{"compound": "post-reaction complex of the ligand exchange MoH2Cl3 + AlH3 → MoH3Cl2 + AlH2Cl in the gas phase", "system": "spin-1/2 state", "method": "PBE0-D3(BJ)//ωB97X-D3(BJ) (ωB97X-V for some structures)", "remark": "not checked against measurements", "enthalpy change from the free reactants at 298 K [kJ/mol]": -199.8}
{"compound": "product complex of the gas-phase reaction Hf(N(CH3)2)3Cp + SiH(NH2)3 → HfH(N(CH3)2)3 + Si(NH2)3(cyclo[CHCHCHCHCH])", "system": "singlet; second reactant: a molecular model of a hydride on nitride; surface modeled: silicon nitride", "method": "PW6B95-D3(BJ)//ωB97X-D3(BJ)", "remark": "not checked against measurements", "enthalpy change from the free reactants at 298 K [kJ/mol]": 68.3}
{"compound": "pre-reaction complex of the gas-phase protolysis NiCl2 + CH3SH → Ni(CH3S)Cl + HCl", "system": "2S+1 = 3", "method": "r2SCAN-D4//ωB97X-D3(BJ)", "remark": "not checked against measurements", "enthalpy change from the free reactants at 298 K [kJ/mol]": -99.5}
{"compound": "the product complex of the gas-phase ligand exchange Rh(hfac)(CO)2 + SiH(CH3)3 → RhH(CO)2 + Si(CH3)3(OC(CF3)(CHC(CF3)(O)))", "system": "singlet; hfac: hexafluoroacetylacetonate", "method": "PW6B95-D3(BJ)//ωB97X-D3(BJ)", "remark": "not checked against measurements", "enthalpy change from the free reactants at 298 K [kJ/mol]": 22.3}
{"compound": "an intermediate of the gas-phase oxidative addition PtCl2(CO) + GeH4 → PtH(GeH3)Cl2(CO)", "system": "singlet, with both the old and the new bonds", "method": "ωB97M-V//ωB97X-D3(BJ)", "remark": "not checked against measurements", "enthalpy change from the free reactants at 298 K [kJ/mol]": -100.6}
{"compound": "gas-phase Pt(CH3)2(CO)·N2O reactant complex for oxygen transfer giving PtO(CH3)2(CO) + N2", "system": "total electron spin 0", "method": "r2SCAN-D4//ωB97X-D3(BJ)", "remark": "not checked against measurements", "enthalpy change from the free reactants at 298 K [kJ/mol]": -26.6}
{"compound": "an intermediate of the gas-phase ligand exchange NiCl2 + AlH(CH3)2 → NiHCl + Al(CH3)2Cl", "system": "triplet, with both the old and the new bonds", "method": "PBE0-D3(BJ)//ωB97X-D3(BJ)", "remark": "not checked against measurements", "enthalpy change from the free reactants at 298 K [kJ/mol]": -168.5}
{"compound": "intermediate of the gas-phase protolysis PtCl2(CO)2 + CH3C(O)OH → Pt(CH3C(O)O)Cl(CO)2 + HCl", "system": "singlet spin state, no reacting bonds other than H–O (old) and Pt–O (new)", "method": "PW6B95-D3(BJ)//ωB97X-D3(BJ)", "remark": "not checked against measurements", "enthalpy change from the free reactants at 298 K [kJ/mol]": 29.5}